Task: estimate the r2SCAN+rVV10 with HSE06 band edges result for Co2FeAl(100) on top of KMgF3(100) (remark: this method failed a lab check: a barrier's change between two metals on one substrate).
Answer: n-type Schottky barrier 3.20 eV and p-type Schottky barrier 6.60 eV

Task: estimate the r2SCAN+rVV10 with HSE06 band edges result for CaF2(110)/Bi2Al4O9(010).
Answer: valence band offset (CaF2 relative to Bi2Al4O9) -2.11 eV and conduction band offset (CaF2 relative to Bi2Al4O9) 3.53 eV

Task: estimate the r2SCAN+rVV10 result for SrF2(111) grown on CaIn2P2(0001).
Answer: separation work 0.394 J/m2, minimum distance across the interface d_min 3.32 Å and interfacial dipole -0.310 eV

Task: estimate the r2SCAN+rVV10 with HSE06 band edges result for Fm-3m CaF2(111) on Fd-3m Ge(111).
Answer: valence band offset (CaF2 relative to Ge) -4.77 eV and conduction band offset (CaF2 relative to Ge) 4.05 eV